DFT results

Cu (001)/β-gallia-type Al2O3 (100) interface
functional: r²SCAN+rVV10 with HSE06 band edges
n-type Schottky barrier: 2.57 eV
experiment: Cu on Al2O3 (amorphous): Schottky barrier for electrons 3.6 eV (ALD film on (100) Si, not crystallized, internal photoemission)

orthorhombic Ag3AsS4 (010) deposited on wurtzite-stannite Cu2HgSiSe4 (010)
functional: r²SCAN+rVV10
work of separation W_sep: 0.67 J/m²
shortest distance across the interface: 2.25 Å
dipole potential step across the interface: 0.21 eV

Zr on amorphous Al2O3
functional: r²SCAN with HSE06 band edges
remark: a learned potential made the glass; doubtful
p-type Schottky barrier: 4.708 eV

Ni2Ga3 on top of Si (111)
functional: r²SCAN with HSE06 band edges
remark: this method failed its lab check
n-type Schottky barrier: 0.55 eV
p-type Schottky barrier: 0.57 eV

crystalline NiW on amorphous HfO2 with 2 O/nm² between them
functional: DFT (r2SCAN)
remark: a learned potential made the glass; this method failed its lab check
Φ_m,eff: 4.379 eV

Ni3Ge on top of BeTe (110)
functional: r²SCAN with HSE06 band edges
remark: this method failed its lab check
n-type Schottky barrier: 1.66 eV
p-type Schottky barrier: 0.74 eV

single-layer WSSe (S side down)/TiS2
functional: r²SCAN+rVV10 with HSE06 band edges
remark: this method failed a lab check: a barrier's change between two contacts, against spectra
n-type Schottky barrier: 1.711 eV
p-type Schottky barrier: 0.219 eV

trigonal Ni2In3 (01-11) deposited on hexagonal PtSn (10-10)
functional: r²SCAN+rVV10
work of separation W_sep: 1.76 J/m²
shortest distance across the interface: 2.42 Å
contact potential: -0.19 eV

tetragonal TbPO4 (100) deposited on tetragonal La2O2Te (101)
functional: r²SCAN+rVV10
work of separation W_sep: 0.72 J/m²
shortest distance across the interface: 2.17 Å
dipole potential step across the interface: 1.47 eV

cubic ScPt3 (111) deposited on orthorhombic SrCaSi (001)
functional: r²SCAN+rVV10
remark: this method failed a lab check: work of separation
work of separation W_sep: 2.44 J/m²

Ga-doped CoSi2/Si(001) interface with a half-filled Co plane (Ga on Si site), 1.69 × 10¹⁴ atoms per square centimeter
functional: hybrid DFT (HSE06)
remark: the contact is strongly strained; an idealized interface; the same calculation in r2SCAN failed its lab check
substitutional impurity energy in the bulk of the silicon, referenced to the principal interfacial site: 0.88 eV
solute energy relative to the main interface site (Si site, third atomic layer on the Si side): 0.55 eV
relative energy (Si site in the 2nd atomic layer of CoSi2 vs. main interface site): 0.00 eV
dopant energy on the Si sublattice deep inside CoSi2, relative to the primary interface site: 0.53 eV

CuZn (110)/Sr2TiO4 (001) interface
functional: r²SCAN+rVV10
separation between the metal and substrate slabs: 2.81 Å